{"formula": "tetragonal Mg-Zn-Al compound MgZn4Al2", "sg": "I4/mmm, tetragonal", "xc": "DFT (r2SCAN)", "ρλ product along the least favorable axis [×10⁻¹⁶ Ω m²]": 10.3}
{"formula": "LaMgCuSn2", "sg": "I-4m2", "xc": "DFT (r2SCAN)", "ρλ product along the least favorable axis [×10⁻¹⁶ Ω m²]": 28.9}
{"formula": "TiVRh", "sg": "Cmmm", "xc": "DFT (r2SCAN)", "ρλ product along the least favorable axis [×10⁻¹⁶ Ω m²]": 41.1}
{"formula": "monoclinic Y-Ir-Cu compound Y2Ir2Cu", "sg": "C2/c, monoclinic", "xc": "DFT (r2SCAN)", "ρλ product along the least favorable axis [×10⁻¹⁶ Ω m²]": 30.5}
{"formula": "CaAg8In4", "sg": "I4/mmm", "xc": "DFT (r2SCAN)", "ρλ product along the least favorable axis [×10⁻¹⁶ Ω m²]": 19.3}
{"formula": "tetragonal Ni5Cu2SiB2", "sg": "P4/mbm, tetragonal", "xc": "DFT (r2SCAN)", "ρλ product along the least favorable axis [×10⁻¹⁶ Ω m²]": 23.4}
{"formula": "trigonal Na-Ca-Ni compound NaCaNi", "sg": "P-3m1, trigonal", "xc": "DFT (r2SCAN)", "ρλ product along the least favorable axis [×10⁻¹⁶ Ω m²]": 28.5, "degree of spin polarization of the current [%]": -9}
{"formula": "CaNi2Si", "sg": "R-3m", "xc": "DFT (r2SCAN)", "ρλ product along the least favorable axis [×10⁻¹⁶ Ω m²]": 51.8}
{"formula": "tetragonal strontium rhodium zinc antimonide Sr2Rh4ZnSb3", "sg": "P-4m2, tetragonal", "xc": "DFT (r2SCAN)", "ρλ product along the least favorable axis [×10⁻¹⁶ Ω m²]": 23.4}
{"formula": "tetragonal scandium rhodium iridium carbide Sc2Rh4Ir2C", "sg": "I4/mmm, tetragonal", "xc": "DFT (r2SCAN)", "ρλ product along the least favorable axis [×10⁻¹⁶ Ω m²]": 10.9}
{"formula": "orthorhombic ytterbium gold silicide YbAuSi", "sg": "Imm2, orthorhombic", "xc": "DFT (r2SCAN)", "ρλ product along the least favorable axis [×10⁻¹⁶ Ω m²]": 25.3}
{"formula": "trigonal barium europium copper antimonide BaEuCu2Sb2", "sg": "P-3m1, trigonal", "xc": "r²SCAN+rVV10", "ρλ product along the least favorable axis [×10⁻¹⁶ Ω m²]": 385, "degree of spin polarization of the current [%]": 95}
{"formula": "Mn2Pt3Cu3", "sg": "Pmmm", "xc": "DFT (r2SCAN)", "ρλ product along the least favorable axis [×10⁻¹⁶ Ω m²]": 28.7}
{"formula": "hexagonal Mg-Cu-In compound Mg2Cu3In", "sg": "P63/mmc, hexagonal", "xc": "DFT (r2SCAN)", "ρλ product along the least favorable axis [×10⁻¹⁶ Ω m²]": 18.0}
{"formula": "monoclinic Pd-Pt-Zn compound PdPtZn", "sg": "Cm, monoclinic", "xc": "DFT (r2SCAN)", "ρλ product along the least favorable axis [×10⁻¹⁶ Ω m²]": 17.5}
{"formula": "Ba2Pt6AsP", "sg": "R-3m", "xc": "DFT (r2SCAN)", "ρλ product along the least favorable axis [×10⁻¹⁶ Ω m²]": 41.8}
{"formula": "Nb2Ni2Rh", "sg": "P4/mbm", "xc": "DFT (r2SCAN)", "ρλ product along the least favorable axis [×10⁻¹⁶ Ω m²]": 24.7}
{"formula": "hexagonal lanthanum ruthenium germanide La6RuGe2", "sg": "P-62m, hexagonal", "xc": "DFT (r2SCAN)", "ρλ product along the least favorable axis [×10⁻¹⁶ Ω m²]": 34.1}
{"formula": "monoclinic strontium silver antimonide SrAg3Sb2", "sg": "C2/m, monoclinic", "xc": "r²SCAN+rVV10", "ρλ product along the least favorable axis [×10⁻¹⁶ Ω m²]": 86.1}
{"formula": "rhombohedral Y-Mn-Co compound Y2Mn5Co12", "sg": "R-3m, rhombohedral", "xc": "DFT (r2SCAN)", "ρλ product along the least favorable axis [×10⁻¹⁶ Ω m²]": 26.5, "degree of spin polarization of the current [%]": 81}
{"formula": "tetragonal Y-Au-In-Al compound Y2Au4InAl3", "sg": "P-4m2, tetragonal", "xc": "DFT (r2SCAN)", "ρλ product along the least favorable axis [×10⁻¹⁶ Ω m²]": 15.1}
{"formula": "rhombohedral La8NTe3S3", "sg": "R-3m, rhombohedral", "xc": "r²SCAN+rVV10", "ρλ product along the least favorable axis [×10⁻¹⁶ Ω m²]": 129, "degree of spin polarization of the current [%]": -11}
{"formula": "trigonal Ba3CrSb2O9", "sg": "P-3m1, trigonal", "xc": "r²SCAN+U", "ρλ product along the least favorable axis [×10⁻¹⁶ Ω m²]": 73.8, "degree of spin polarization of the current [%]": 11}
{"formula": "tetragonal Ir-Pd-In compound IrPdIn2", "sg": "P4/mmm, tetragonal", "xc": "DFT (r2SCAN)", "ρλ product along the least favorable axis [×10⁻¹⁶ Ω m²]": 18.8}
{"formula": "tetragonal Fe-Ru-Rh-Ir compound FeRuRh2Ir4", "sg": "P4/mmm, tetragonal", "xc": "DFT (r2SCAN)", "ρλ product along the least favorable axis [×10⁻¹⁶ Ω m²]": 10.1}
{"formula": "orthorhombic Ti5C4N", "sg": "Immm, orthorhombic", "xc": "DFT (r2SCAN)", "ρλ product along the least favorable axis [×10⁻¹⁶ Ω m²]": 20.0}
{"formula": "Sr3In2Al2", "sg": "Immm", "xc": "DFT (r2SCAN)", "ρλ product along the least favorable axis [×10⁻¹⁶ Ω m²]": 75.1}
{"formula": "orthorhombic Zr-Mn-Ga compound ZrMnGa", "sg": "Amm2, orthorhombic", "xc": "DFT (r2SCAN)", "ρλ product along the least favorable axis [×10⁻¹⁶ Ω m²]": 48.7}
{"formula": "MgRuB4", "sg": "Pbam", "xc": "DFT (r2SCAN)", "ρλ product along the least favorable axis [×10⁻¹⁶ Ω m²]": 46.6}
{"formula": "tetragonal Ce2Ir4GeSi3", "sg": "P-4m2, tetragonal", "xc": "DFT (r2SCAN)", "ρλ product along the least favorable axis [×10⁻¹⁶ Ω m²]": 139}
{"formula": "orthorhombic barium platinum antimonide Ba3Pt2Sb3", "sg": "Cmcm, orthorhombic", "xc": "r²SCAN+rVV10", "ρλ product along the least favorable axis [×10⁻¹⁶ Ω m²]": 64.8}
{"formula": "Mn4BiSb3", "sg": "Pmm2", "xc": "DFT (r2SCAN)", "ρλ product along the least favorable axis [×10⁻¹⁶ Ω m²]": 18.5, "degree of spin polarization of the current [%]": 61}